Simulation summary

Crystal, Space group, System, Method, D(E) averaged from about 0.4 eV below to about 0.4 eV above EF [states/eV per atom]
In₅AgNi₂Pd₂, P3m1, "neutral missing In atom (V_In) (site 4 of 5), 30-atom host supercell", BEEF-vdW, 0.481
Ti4CuSi4, C2/m, "neutral Ti interstitial, 27-atom cell", DFT-r2SCAN, 0.487
GaRu₃Ti₂, P4/mmm, "neutral missing Ti atom (V_Ti), 24-atom host supercell", r2SCAN+SOC, 0.635
Cr3Si-type AlMo₃, -, -, WC, 0.456